Within r2SCAN+rVV10, rhombohedral BTaTe (space group R-3m) is found to have a ΔEf of -0.55 eV/atom.
Within r2SCAN+rVV10, triclinic C16H12Cl3NO3 (space group P-1) is found to have a ΔEf of -0.14 eV/atom.
Within r²SCAN, NdRu2B2 (space group Fddd) is found to have a ΔEf of -0.58 eV/atom.
Within r²SCAN, Ba2Ir2Zn3Ga (space group Cm) is found to have a ΔEf of -0.40 eV/atom.
monoclinic Na2PaTe3 (space group C2/m) was studied in r2SCAN+rVV10, where its ΔEf equals -1.16 eV/atom.
orthorhombic Pt4Sc (space group Imma) was studied in r²SCAN, where its ΔEf equals -0.85 eV/atom.
Within r²SCAN, cubic GaMgPdRh (space group F-43m) is found to have a ΔEf of -0.72 eV/atom.
Within r2SCAN+rVV10, monoclinic BrCl2Ho2N (space group C2/m) is found to have a ΔEf of -2.42 eV/atom.
Within r2SCAN+rVV10, LiTl2RhBr6 (space group P-3m1) is found to have a ΔEf of -0.95 eV/atom.
rhombohedral Ba2Cl6CsNa (space group R3) was studied in r2SCAN+rVV10, where its ΔEf equals -2.60 eV/atom.
Ba2ErCu3O6 (space group P4/mmm) was studied in r2SCAN+U, where its ΔEf equals -2.21 eV/atom.
Within r²SCAN, tetragonal Au12Sr (space group I4/mmm) is found to have a ΔEf of -0.21 eV/atom.
Within r²SCAN, LaCeO2Se (space group P3m1) is found to have a ΔEf of -3.35 eV/atom.
rhombohedral HfMnS6Sc2 (space group R3) was studied in r²SCAN, where its ΔEf equals -1.82 eV/atom.
Within r²SCAN, Fr2ThF7 (space group C2/c) is found to have a ΔEf of -3.43 eV/atom.
Within r²SCAN, monoclinic Ge5La4Si2 (space group P2/m) is found to have a ΔEf of -0.79 eV/atom.